Mg2BeCd3Te6 (space group P3m1) by GGA-PBEsol -> elastic constant C13 29.17 GPa, elastic constant C33 74.57 GPa, elastic constant C44 12.04 GPa, Poisson's ratio (Voigt–Reuss–Hill average) 0.349, longitudinal wave speed c_L in a polycrystal 3.453 km/s, polycrystalline shear wave velocity 1.663 km/s
silver hydride (AgH) (space group P63mc, hexagonal) by optB88-vdW -> lowest zone-centre optic mode frequency (negative when imaginary) 53.12 1/cm
PbAl4 (space group P-3m1, trigonal) by PBEsol+D3 -> calculated band gap 0.00 eV
GaAlIn2S4 (space group C2, monoclinic), C2 ordering, 33% unlike pairs by PET-OMAD-S (machine-learned potential) -> cell volume per atom 23.2 A^3/atom
NiNb5 (space group Cmmm, orthorhombic), uniaxially strained by +1% along [001] by r²SCAN -> longest Nb–X distance (X = first-shell neighbor) 3.332 Å, average lateral strain -0.339 %
Al3Ru4Nb (space group P4/mmm, tetragonal) by PET-OMAD-S (machine-learned potential) -> cell volume per atom 13.7 A^3/atom
Zn2Au2Ba3P4 (space group P-3m1, trigonal), under biaxial strain of -2% in the (0001) plane by r²SCAN -> cell volume per atom 23.7 A^3/atom
InCuAu2 (space group I4/mmm, tetragonal) by GGA-PBEsol -> cell volume per atom 16.6 A^3/atom
Ba3SSe2 (space group P-3m1, trigonal), under biaxial strain of -1% in the (11-20) plane by LDA -> strain energy per atom 2.036 meV/atom, mean biaxial stress (tension positive) -0.887 GPa
PdCoTi6 (space group Pm-3, cubic) by HSE -> average DOS within approximately ±0.2 eV of the Fermi level 0.929 states/eV per atom
Hg5Cu4Mn (space group P4/mmm, tetragonal) by rSCAN -> average DOS within approximately ±0.2 eV of the Fermi level 0.293 states/eV per atom, maximum spin magnetic moment on a single atom 4.039 μ_B
KFeO6I (space group P312), at 5 GPa by r²SCAN -> cell volume per atom 13.3 A^3/atom
ZrGe2Si3N8 (space group Pm, monoclinic) by SCAN (remark: doubtful) -> harmonic average of the effective mass of holes over crystal directions 1.441 mₑ
Al6CoLa (space group P4/mmm, tetragonal), in the LaCoGa6 lattice by PET-OMat-S (machine-learned potential) -> isotropic shear modulus μ (Hill approximation) 53.81 GPa, Young's modulus (Voigt–Reuss–Hill average) 133.4 GPa, elastic constant C11 151.9 GPa, elastic constant C12 44.74 GPa, elastic constant C13 56.52 GPa, elastic constant C33 150.6 GPa
V2TiHfGe2 (space group I4mm, tetragonal) by r²SCAN -> cell volume per atom 15.7 A^3/atom
C6H2F4O2 (space group P21/c, monoclinic), 2 GPa by HSE06+D3 -> longest C–X distance (X = first-shell neighbor) 1.383 Å, relative volume variation -9.824 %